Crystal  Space group  System  Functional  Remark  Result
Au5In  P2/m  (110) surface, 8.5 Å film  DFT-r2SCAN  doubtful: the cells may differ in a second way, such as a distortion that only some of them made, so their differences needn't come from the stated change  mean nearest-neighbour (NN) spacing 2.725 Å; film thickness t from the outermost nuclear positions 7.133 Å; shortest interatomic distance 2.708 Å
(10-10)-oriented Sc₃ZnAl₃Si₂ surface  #189  11.6 Å film  DFT-r2SCAN  -  mean nearest-neighbour (NN) spacing 2.612 Å; film thickness t from the outermost nuclear positions 10.32 Å; shortest interatomic distance 2.535 Å
(10-10)-oriented Cr₃Fe₃GeAs₂ surface  #189  20.4 Å film  DFT-PBEsol  -  mean nearest-neighbour (NN) spacing 2.344 Å; film thickness t from the outermost nuclear positions 19.18 Å; shortest interatomic distance 2.255 Å
(11-20)-oriented KCuTe surface  #194  6.6 Å film  DFT-HSE06  -  mean nearest-neighbour (NN) spacing 2.771 Å; film thickness t from the outermost nuclear positions 4.801 Å; shortest interatomic distance 2.444 Å
(110)-oriented Y₂NiZn surface  #123  12.1 Å film  DFT-r2SCAN  -  mean nearest-neighbour (NN) spacing 2.841 Å; film thickness t from the outermost nuclear positions 9.820 Å; shortest interatomic distance 2.683 Å
(100)-oriented NbCrTe₅ surface  #11  8.8 Å film  DFT-PBEsol  -  mean nearest-neighbour (NN) spacing 2.660 Å; film thickness t from the outermost nuclear positions 6.767 Å; shortest interatomic distance 2.563 Å
BaPdAg2In4  R-3m  (10-10) surface, 4.0 Å film  DFT-r2SCAN  -  mean nearest-neighbour (NN) spacing 2.814 Å; film thickness t from the outermost nuclear positions 5.051 Å; shortest interatomic distance 2.626 Å
Ni3AuInBi  P3m1  (11-20) surface, 8.8 Å film  DFT-r2SCAN  -  mean nearest-neighbour (NN) spacing 2.601 Å; film thickness t from the outermost nuclear positions 7.827 Å; shortest interatomic distance 2.562 Å
(100)-oriented BaMgY₂O₅ surface  #71  3.8 Å film  DFT-HSE06  -  mean nearest-neighbour (NN) spacing 2.195 Å; film thickness t from the outermost nuclear positions 2.573 Å; shortest interatomic distance 2.115 Å
(311)-oriented L12 ytterbium trialuminide surface  -  7.6 Å film  DFT-r2SCAN  -  mean nearest-neighbour (NN) spacing 2.782 Å; film thickness t from the outermost nuclear positions 6.720 Å; shortest interatomic distance 2.674 Å
(110)-oriented BeGeSb₂ surface  #122  8.2 Å film  DFT-r2SCAN  -  mean nearest-neighbour (NN) spacing 2.475 Å; film thickness t from the outermost nuclear positions 6.707 Å; shortest interatomic distance 2.396 Å
(101)-oriented Mg₅Pt₃ surface  #140  4.7 Å film  DFT-r2SCAN  -  mean nearest-neighbour (NN) spacing 2.604 Å; film thickness t from the outermost nuclear positions 3.662 Å; shortest interatomic distance 2.513 Å
(10-10)-oriented LiYbCu₂P₂ surface  #164  6.8 Å film  DFT-r2SCAN  -  mean nearest-neighbour (NN) spacing 2.347 Å; film thickness t from the outermost nuclear positions 5.531 Å; shortest interatomic distance 2.192 Å
Ti  P6/mmm  (10-11) surface, 15.9 Å film  DFT-r2SCAN  -  mean nearest-neighbour (NN) spacing 2.669 Å; film thickness t from the outermost nuclear positions 14.57 Å; shortest interatomic distance 2.625 Å
magnesium methanide (Mg₂C)  #225  (111) slab, 12.5 Å film  DFT-HSE06  -  mean nearest-neighbour (NN) spacing 2.343 Å; film thickness t from the outermost nuclear positions 10.95 Å; shortest interatomic distance 2.339 Å
Sc4HfRu  P4/mmm  (110) surface, 6.8 Å film  DFT-r2SCAN  -  mean nearest-neighbour (NN) spacing 2.854 Å; film thickness t from the outermost nuclear positions 4.590 Å; shortest interatomic distance 2.621 Å
(001)-oriented HfPo surface  #225  5.9 Å film  DFT-r2SCAN  -  mean nearest-neighbour (NN) spacing 2.983 Å; film thickness t from the outermost nuclear positions 4.279 Å; shortest interatomic distance 2.983 Å
(11-20)-oriented ScTaN₂ surface  #194  7.6 Å film  DFT-r2SCAN  -  mean nearest-neighbour (NN) spacing 2.097 Å; film thickness t from the outermost nuclear positions 6.243 Å; shortest interatomic distance 1.959 Å
(110)-oriented YAu₈Al₂ surface  #12  4.0 Å film  DFT-r2SCAN  -  mean nearest-neighbour (NN) spacing 2.589 Å; film thickness t from the outermost nuclear positions 3.087 Å; shortest interatomic distance 2.465 Å
(100)-oriented SbAlTe₃ surface  #2  8.1 Å film  DFT-r2SCAN  -  mean nearest-neighbour (NN) spacing 2.676 Å; film thickness t from the outermost nuclear positions 6.629 Å; shortest interatomic distance 2.563 Å
LaPtAuSi₂  -  (100)-oriented film, about 11 Å thick (on the ordered crystal's own axes), with Cu for the outermost Au  DFT-PBEsol  -  mean nearest-neighbour (NN) spacing 2.568 Å; height difference Δz between the highest and lowest atoms 8.792 Å; nearest-neighbour distance from a substitution site to the rest of the slab 2.433 Å
(110)-oriented Cs₂NaCrF₆ surface  #225  6.1 Å film  DFT-HSE06  -  mean nearest-neighbour (NN) spacing 2.129 Å; film thickness t from the outermost nuclear positions 5.352 Å; shortest interatomic distance 1.867 Å
(111)-oriented HoTl₃ surface  #221  5.4 Å film  DFT-PBEsol  -  mean nearest-neighbour (NN) spacing 3.149 Å; film thickness t from the outermost nuclear positions 2.910 Å; shortest interatomic distance 3.137 Å
YGeBi  Cmcm  (001) surface, 6.2 Å film  DFT-r2SCAN  -  mean nearest-neighbour (NN) spacing 2.904 Å; film thickness t from the outermost nuclear positions 4.743 Å; shortest interatomic distance 2.398 Å
(110)-oriented AgCuAu₂Sn₂ surface  #67  5.3 Å film  DFT-r2SCAN  -  mean nearest-neighbour (NN) spacing 2.659 Å; film thickness t from the outermost nuclear positions 3.095 Å; shortest interatomic distance 2.528 Å
(11-20)-oriented Ti₂CoAl surface  #160  4.3 Å film  DFT-PBEsol  -  mean nearest-neighbour (NN) spacing 2.401 Å; film thickness t from the outermost nuclear positions 2.963 Å; shortest interatomic distance 2.238 Å
(110)-oriented Mg₄MnPd₅ surface  #123  8.5 Å film  DFT-r2SCAN  not the ground state  mean nearest-neighbour (NN) spacing 2.679 Å; film thickness t from the outermost nuclear positions 6.771 Å; shortest interatomic distance 2.609 Å
gamma-palladium dichloride  -  2D sheet, 2 layers  rVV10  -  mean nearest-neighbour (NN) spacing 2.351 Å; height difference Δz between the highest and lowest atoms 8.020 Å; mean interlayer distance 5.262 Å
(010)-oriented Y₆PtZn₅ surface  #65  14.9 Å film  DFT-r2SCAN  -  mean nearest-neighbour (NN) spacing 2.971 Å; film thickness t from the outermost nuclear positions 12.54 Å; shortest interatomic distance 2.866 Å
(001)-oriented MgInBr₃ surface  #62  15.1 Å film  DFT-r2SCAN  -  mean nearest-neighbour (NN) spacing 2.735 Å; film thickness t from the outermost nuclear positions 14.18 Å; shortest interatomic distance 2.601 Å
(10-10)-oriented ScCuIn surface  #189  6.3 Å film  DFT-r2SCAN  -  mean nearest-neighbour (NN) spacing 2.719 Å; film thickness t from the outermost nuclear positions 4.878 Å; shortest interatomic distance 2.644 Å
RhSn  P63/mmc  (10-10) surface, 10.1 Å film  DFT-r2SCAN  -  mean nearest-neighbour (NN) spacing 2.625 Å; film thickness t from the outermost nuclear positions 8.475 Å; shortest interatomic distance 2.587 Å